Calculations on a KAgO(101)/ScAl3N4(010) [wurtzite (11-20)] junction with r²SCAN+rVV10 yield a work of separation of 1.15 J m⁻², a smallest cross-interface atomic separation of 1.76 Å and a dipole-induced potential shift at the interface of -2.53 eV. With r²SCAN+rVV10, we obtain for a Rh(100)/HoMg(100) junction, fit 2 a work of separation of 4.80 J m⁻², a smallest cross-interface atomic separation of 2.75 Å and a contact potential Vc of 2.15 eV. With r²SCAN+rVV10, we obtain for P63/mmc Ta2AlC(0001) on F-43m BN(110) (remark: this method failed a lab check: work of separation) a work of separation of 3.77 J m⁻². Calculations on Fm-3m NbC(100) on Pm-3m SrHg(110), fit 2 with r²SCAN+rVV10 yield a work of separation of 1.45 J m⁻², a smallest cross-interface atomic separation of 2.51 Å and a contact potential Vc of 0.757 eV. With r²SCAN+rVV10, we obtain for a Be(0001)/CaS(100) junction (remark: this method failed a lab check: work of separation) a work of separation of 0.603 J m⁻². Calculations on a CsF(100)/BaZrN2(001) junction with r²SCAN+rVV10 yield a work of separation of 0.780 J m⁻², a smallest cross-interface atomic separation of 2.69 Å and a dipole-induced potential shift at the interface of -0.610 eV. Calculations on a PtSb(10-11)/Y2SiO5(10-1) junction with r²SCAN+rVV10 (remark: this method failed a lab check: work of separation) yield a work of separation of 0.748 J m⁻². With r²SCAN+rVV10, we obtain for P63/mmc WSe2(0001) on P3121 Te(10-10), fit 2 a work of separation of 0.259 J m⁻², a smallest cross-interface atomic separation of 3.45 Å and a dipole-induced potential shift at the interface of 0.00261 eV. With r²SCAN+rVV10, we obtain for a Sr2Ta2O7(010)/AgGaS2(101) junction a work of separation of 0.485 J m⁻², a smallest cross-interface atomic separation of 2.27 Å and a dipole-induced potential shift at the interface of -0.147 eV. With r²SCAN+rVV10, we obtain for a Zr3AlN(021)/tetragonal GeO2(110) junction (remark: this method failed a lab check: work of separation) a work of separation of 3.06 J m⁻². Calculations on a TaN(10-11) [P-62m]/SrTe(100) junction with r²SCAN+rVV10 (remark: this method failed a lab check: work of separation) yield a work of separation of 1.16 J m⁻². Calculations on P-6m2 WC(10-10) on Fd-3m Ge(111), fit 2 with r²SCAN+rVV10 (remark: this method failed a lab check: work of separation) yield a work of separation of 2.37 J m⁻². Calculations on a Mo2C(111)/monoclinic HfO2(111) junction with r²SCAN+rVV10 (remark: this method failed a lab check: work of separation) yield a work of separation of 2.32 J m⁻². With r²SCAN+rVV10, we obtain for a Pt3Ge(101)/BeO2H2(101) junction (remark: this method failed a lab check: work of separation) a work of separation of 0.567 J m⁻². With r²SCAN+rVV10, we obtain for a cubic ZnS(110)/TiO2(100) [P42/mnm] junction a work of separation of 0.243 J m⁻², a smallest cross-interface atomic separation of 2.11 Å and a dipole-induced potential shift at the interface of 0.209 eV. With r²SCAN+rVV10, we obtain for Fm-3m LaS(100) on Cmcm CrB(010) a work of separation of 2.24 J m⁻² and a smallest cross-interface atomic separation of 2.83 Å. With r²SCAN+rVV10, we obtain for a BeSe(100)/BeTe(110) junction a work of separation of 0.417 J m⁻², a smallest cross-interface atomic separation of 2.11 Å and a dipole-induced potential shift at the interface of 1.17 eV. With r²SCAN+rVV10, we obtain for a BaF2(111)/ZnGeN2(010) junction a work of separation of 0.954 J m⁻², a smallest cross-interface atomic separation of 1.85 Å and a dipole-induced potential shift at the interface of -1.84 eV. Calculations on a Mo(100)/CaO(100) junction with r²SCAN+rVV10 (remark: this method failed a lab check: work of separation) yield a work of separation of 1.28 J m⁻². Calculations on R-3m CdCN2(11-20) on P-3m1 SnS2(0001) with r²SCAN+rVV10 yield a work of separation of 0.360 J m⁻², a smallest cross-interface atomic separation of 2.76 Å and a dipole-induced potential shift at the interface of -0.214 eV. Calculations on an IrO2(110)/NdTe(100) junction with r²SCAN+rVV10 yield a work of separation of 3.35 J m⁻², a smallest cross-interface atomic separation of 2.35 Å and a contact potential Vc of 2.95 eV. Calculations on a Bi(01-12)/AlN(11-20) junction, fit 2 with r²SCAN+rVV10 (remark: this method failed a lab check: work of separation) yield a work of separation of 0.530 J m⁻². Calculations on an InP(111)B/La2O2S(0001) junction with r²SCAN+rVV10 yield a work of separation of 0.839 J m⁻², a smallest cross-interface atomic separation of 2.04 Å and a dipole-induced potential shift at the interface of 0.590 eV. Calculations on a ZrTe(10-11)/AlN(10-10) junction with r²SCAN+rVV10 (remark: this method failed a lab check: work of separation) yield a work of separation of 2.45 J m⁻². Calculations on Fm-3m KF(100) on I4/mmm Sr2TiO4(001) with r²SCAN+rVV10 yield a work of separation of 1.02 J m⁻², a smallest cross-interface atomic separation of 2.54 Å and a dipole-induced potential shift at the interface of -1.04 eV. With r²SCAN+rVV10, we obtain for a SrHfO3(010)/AgIn5Se8(001) junction a work of separation of 0.633 J m⁻², a smallest cross-interface atomic separation of 2.23 Å and a dipole-induced potential shift at the interface of 0.334 eV. With r²SCAN+rVV10, we obtain for an Al(110)/ZrTe2(0001) junction a work of separation of 0.588 J m⁻², a smallest cross-interface atomic separation of 2.77 Å and a contact potential Vc of -0.888 eV. With r²SCAN+rVV10, we obtain for F-43m ZnTe(110) on R-3m RbHoSe2(10-14) a work of separation of 0.393 J m⁻², a smallest cross-interface atomic separation of 2.50 Å and a dipole-induced potential shift at the interface of 1.05 eV. Calculations on a Cu(100)/WN(10-12) junction with r²SCAN+rVV10 yield a work of separation of 4.05 J m⁻², a smallest cross-interface atomic separation of 2.49 Å and a contact potential Vc of 0.226 eV. Calculations on Ni(001) on a Sr2TiO4(001) substrate with r²SCAN+rVV10 (remark: this method failed a lab check: a work of adhesion's change between two substrates) yield a work of separation of 1.23 J m⁻², a W_adh (upper limit 2 × metal surface energy) of 1.23 J m⁻² and a contact angle of 125 °. Calculations on a CdBr2(0001) [4H polytype]/hexagonal MoTe2(0001) junction with r²SCAN+rVV10 yield a work of separation of 0.218 J m⁻², a smallest cross-interface atomic separation of 3.80 Å and a dipole-induced potential shift at the interface of -0.0389 eV. With r²SCAN+rVV10, we obtain for a Li(110)/Nb3Sn(110) junction a work of separation of 1.98 J m⁻², a smallest cross-interface atomic separation of 2.78 Å and a contact potential Vc of -0.469 eV.